{"formula": "Cr3Se4", "sg": "C2/m", "case": "(001) surface, 11.2 Å film", "xc": "DFT (PBEsol)", "work function [eV]": 4.85}
{"formula": "TiCrSb2", "case": "thin (10-10)-oriented layer, around 14 angstroms thick, outermost antimony swapped out for arsenic", "xc": "DFT (r2SCAN)", "remark": "doubtful", "work function [eV]": 4.77}
{"formula": "NiAs-type vanadium monophosphide(10-10) surface", "sg": "P63/mmc", "case": "5.4 Å slab", "xc": "DFT (PBEsol)", "work function [eV]": 4.92}
{"formula": "Zr2TaC2N", "sg": "I4/mmm", "case": "(001) surface, 13.7 Å film", "xc": "DFT (LDA)", "work function [eV]": 3.06}
{"formula": "RuCoGeSi(100) surface", "sg": "P21", "case": "9.3 Å slab", "xc": "DFT (PBEsol)", "work function [eV]": 4.54}
{"formula": "Ge2C3", "sg": "R3m", "case": "freestanding sheet, 1L", "xc": "DFT (LDA)", "remark": "doubtful", "work function [eV]": 4.93}
{"formula": "FeCo3(111) surface", "sg": "Pm-3m", "case": "6.0 Å slab", "xc": "vdW-DF-cx", "work function [eV]": 4.90}
{"formula": "NbPS", "sg": "Immm", "case": "(001) surface, 18.0 Å film", "xc": "DFT (PBE)", "work function [eV]": 5.13}
{"formula": "HfTiGe2Si2", "sg": "F222", "case": "(110) surface, 8.6 Å film", "xc": "DFT (PBEsol)", "work function [eV]": 4.16}
{"formula": "TiMoNH(11-20) surface", "sg": "R3m", "case": "4.4 Å slab", "xc": "DFT (LDA)", "work function [eV]": 3.74}
{"formula": "VFeSb", "sg": "F-43m", "case": "(110) surface, 4.0 Å film", "xc": "DFT (PBE)", "remark": "doubtful", "work function [eV]": 4.21}
{"formula": "TiPtSi2(100) surface", "sg": "Pmn21", "case": "5.4 Å slab", "xc": "DFT (PBE)", "work function [eV]": 4.44}
{"formula": "nickel monosilicide(010) surface", "sg": "Pmmn", "case": "13.1 Å slab", "xc": "DFT (PBEsol)", "work function [eV]": 4.92, "observed": "NiSi (Pnma): work function = 4.82 eV"}
{"formula": "Sn2TeSSe2", "sg": "P2/m", "case": "sheet, 1 layer", "xc": "optB88-vdW", "remark": "doubtful", "work function [eV]": 5.07}
{"formula": "tungsten digermanide(100) surface", "sg": "I4/mmm", "case": "6.6 Å slab", "xc": "DFT (PBEsol)", "work function [eV]": 4.86}
{"formula": "PbBi", "case": "thin (001)-oriented layer, around 13 angstroms thick, outermost lead swapped out for tin", "xc": "DFT (PBE)", "work function [eV]": 4.29}
{"formula": "sudburyite (palladium monoantimonide)", "case": "(10-10) surface plane, 10.6 Å slab", "xc": "DFT (PBEsol)", "work function [eV]": 4.62}
{"formula": "SrGe2", "sg": "P-3m1", "case": "(11-20) surface, 8.4 Å film", "xc": "DFT (PBE)", "work function [eV]": 3.54}
{"formula": "CoNiGeSi(010) surface", "sg": "P21/m", "case": "6.5 Å slab", "xc": "DFT (PBE)", "work function [eV]": 4.61}
{"formula": "titanium monoarsenide(11-20) surface", "sg": "P63/mmc", "case": "9.0 Å slab", "xc": "DFT (r2SCAN)", "work function [eV]": 4.25}
{"formula": "WMoN(100) surface", "sg": "I-4m2", "case": "8.5 Å slab", "xc": "DFT (PBE)", "work function [eV]": 4.01}
{"formula": "AgCoAl(110) surface", "sg": "I4mm", "case": "6.1 Å slab", "xc": "DFT (r2SCAN)", "work function [eV]": 4.67}
{"formula": "δ′-LiAl3(111) surface", "case": "20.9 Å slab", "xc": "DFT (r2SCAN)", "work function [eV]": 3.96}
{"formula": "Ru2Pt(001) surface", "sg": "Immm", "case": "12.4 Å slab", "xc": "DFT (PBE)", "work function [eV]": 4.32}